| compound | space group | case | method | remark | result |
|---|---|---|---|---|---|
| HgMg3S3Te | P3m1 | - | r2SCAN meta-GGA | - | energy of formation -1.10 eV/atom |
| Al3Zn3Ag2 | No. 155 | - | DFT (PBEsol) | - | bulk modulus 97 GPa |
| AlFe2Re | No. 216 | - | r2SCAN meta-GGA | - | elastic constant C12 178.3 GPa; elastic constant C44 118.9 GPa; largest spin moment on one atom 2.572 μB; Poisson's ratio (Hill average) 0.359 |
| ZrSeTe | No. 156 | - | HSE06 hybrid DFT | - | calculated band gap 0.00 eV |
| TiTaSi4 | No. 13 | ε_biax = +0.75% in the (100) plane | r2SCAN+SOC | - | calculated band gap 0.00 eV |
| Ac2NOCl | No. 156 | - | HSE06 hybrid DFT | doubtful: it includes the strain energy of another functional's geometry | energy of formation -2.51 eV/atom |
| ZnCd6MgS8 | No. 111 | - | evGW0@r2SCAN | - | calculated band gap 2.66 eV |
| InFe4Ti3 | No. 123 | - | SevenNet-l3i5 (machine-learned potential) | - | shear modulus (Hill average) 57.87 GPa; Young's modulus (Hill average) 157.8 GPa; elastic constant C11 294.8 GPa; elastic constant C12 143.9 GPa; elastic constant C13 143.2 GPa; elastic constant C33 277.3 GPa |
| La2PAs | No. 123 | - | r2SCAN meta-GGA | - | bulk modulus 73 GPa |
| Ru2CaSrO6 | No. 123 | - | PBEsol+DMFT | - | largest lasting moment of a d shell in the paramagnet 1.054 μB; largest instantaneous moment of a d shell 1.777 μB; mass enhancement of the quasiparticles 2.251 |
| Pt2SnS3Se3 | No. 156 | - | EV93 | doubtful | mean electron mass 0.53 m_e |
| Ni2CuIn | P4/mmm | - | SCAN+rVV10 | doubtful | mean Fermi velocity 4.074 10⁵ m/s |